1. bare Ru(0001), reaction RuCpEt(CO)2 → C9H9O2Ru* + H* (by C-H scission; RuCpEt(CO)2 = dicarbonyl(cyclopentadienyl)(ethyl)ruthenium) at a full inhibitor layer of aniline (bound by aniline → C6H6N* + ½ H2; 1.9 per nm²), 1.57 nm² cell: r2SCAN+rVV10 (remark: an unconfirmed saddle) Bader charge of the reacting Ru atom at the transition state 0.14 e, Bader charge of the reacting C atom at the transition state -0.28 e, Bader charge of the reacting H atom at the transition state -0.04 e